{"formula": "BaAgScSe2S", "sg": "Cmcm, #63", "xc": "r²SCAN", "number of electrons in occupied 4d states per Ag atom": 9.7, "occupied Ag 4d band centre relative to the VBM [eV]": -4.05, "number of electrons in occupied 5p states per Ba atom": 6.0, "occupied Ba 5p band centre relative to the VBM [eV]": -12.95, "number of electrons in occupied 3d states per Sc atom": 1.6, "number of electrons in occupied 4p states per Se atom": 5.0}
{"formula": "SnN2Te2", "sg": "C2/m, #12", "xc": "r²SCAN+rVV10", "number of electrons in occupied 5s states per Sn atom": 1.4, "centroid of the occupied Sn 5s PDOS (E_F = 0) [eV]": -7.60, "number of electrons in occupied 5p states per Sn atom": 2.3, "centroid of the occupied Sn 5p PDOS (E_F = 0) [eV]": -4.24, "number of electrons in occupied 2p states per N atom": 3.0, "centroid of the occupied N 2p PDOS (E_F = 0) [eV]": -6.69}
{"formula": "Yb2(C2O4)(HPO3)2·4H2O", "sg": "P-1, #2", "xc": "r²SCAN", "number of electrons in occupied 5d states per Yb atom": 1.1, "occupied Yb 5d band centre relative to the VBM [eV]": -3.68, "number of electrons in occupied 4f states per Yb atom": 13, "occupied Yb 4f band centre relative to the VBM [eV]": -1.31, "number of electrons in occupied 1s states per H atom": 0.5, "occupied H 1s band centre relative to the VBM [eV]": -5.59}
{"formula": "YRhSb", "sg": "Pnma, #62", "xc": "r²SCAN", "number of electrons in occupied 5p states per Sb atom": 3.5, "centroid of the occupied Sb 5p PDOS (E_F = 0) [eV]": -3.65}